fluorine substituting for oxygen in amorphous InGaZnO4, charge -1, as a fluoride ion, with two electrons trapped near it, with F bonded to Zn at 1.99 Å, In at 2.15 Å
functional: r2SCAN
remark: a learned potential made the glass
highest harmonic vibrational frequency of the defect atoms (host fixed): 424 1/cm
QTAIM charge of that F atom: -0.80 e